DFT (r2SCAN) predicts that CaIrSb (space group P-62m) has a density ρ of 9.24 g/cm3, a cohesive energy per atom of 4.61 eV atom⁻¹ and a D(EF) of 0.37 per eV per atom.